Calculated properties

| compound | space group | case | method | result |
|---|---|---|---|---|
| BaSe3 | P-42_1m | pressurized to 0.5 GPa | DFT-r2SCAN | relative volume change -1.468 % |
| MoTi3S2Se6 | Pmm2 | - | vdW-DF-cx | electronic DOS in a window of about ±0.4 eV centered on the Fermi energy 0.496 states/eV per atom |
| Na6OS2 | P-3m1 | - | SCAN+rVV10 | V/N 17.9 Å³ per atom |
| MoKCs2Br3F3 | Fmm2 | - | DFT-HSE06 | computed band-gap energy 3.08 eV |